Calculations on Mn2AsO6 (P321, #150) with r2SCAN+U yield an average net Bader charge per Mn atom of 1.98 e, an average net Bader charge per As atom of 2.90 e and an average net Bader charge per O atom of -1.14 e. Calculations on In7AuBa2 (P-4m2, #115) with r2SCAN yield an average net Bader charge per Ba atom of 1.28 e, an average net Bader charge per Au atom of -0.99 e and an average net Bader charge per In atom of -0.22 e. With r2SCAN+rVV10, we obtain for C14H16CdCl4N2 (P21/c) an average net Bader charge per N atom of -1.19 e, an average net Bader charge per H atom of 0.23 e, an average net Bader charge per Cd atom of 1.22 e, an average net Bader charge per C atom of 0.02 e and an average net Bader charge per Cl atom of -0.69 e. Calculations on Ir5CoTi6 (Cmmm, #65) with r2SCAN yield an average net Bader charge per Ti atom of 1.51 e, an average net Bader charge per Co atom of -0.57 e and an average net Bader charge per Ir atom of -1.69 e. With r2SCAN+rVV10, we obtain for SnZrSe4 (Imm2, #44) an average net Bader charge per Zr atom of 1.97 e, an average net Bader charge per Sn atom of 0.91 e and an average net Bader charge per Se atom of -0.72 e. With r2SCAN, we obtain for HgZnS4C4N4 (I-4, #82) an average net Bader charge per Hg atom of 0.64 e, an average net Bader charge per Zn atom of 1.40 e, an average net Bader charge per C atom of 0.61 e, an average net Bader charge per N atom of -1.41 e and an average net Bader charge per S atom of 0.29 e. With r2SCAN, we obtain for AuIr2Mg8 (C2/m, #12) an average net Bader charge per Mg atom of 1.50 e, an average net Bader charge per Ir atom of -4.35 e and an average net Bader charge per Au atom of -3.32 e. Calculations on Ni14CoV (Amm2, #38) with r2SCAN yield an average net Bader charge per V atom of 1.11 e, an average net Bader charge per Co atom of -0.02 e and an average net Bader charge per Ni atom of -0.08 e. Calculations on TiNiF6 (Fm-3m, #225) with r2SCAN+U yield an average net Bader charge per Ni atom of 1.58 e, an average net Bader charge per Ti atom of 2.61 e and an average net Bader charge per F atom of -0.70 e. Calculations on Y6Ni2Bi (Immm) with r2SCAN yield an average net Bader charge per Y atom of 1.08 e, an average net Bader charge per Ni atom of -2.20 e and an average net Bader charge per Bi atom of -2.09 e. With r2SCAN+U, we obtain for Fe2P5O15 (Pc, #7) an average net Bader charge per Fe atom of 1.85 e, an average net Bader charge per P atom of 3.89 e and an average net Bader charge per O atom of -1.54 e. Calculations on TlCsAs (C2/m, #12) with r2SCAN+rVV10 yield an average net Bader charge per Cs atom of 0.71 e, an average net Bader charge per Tl atom of 0.07 e and an average net Bader charge per As atom of -0.78 e.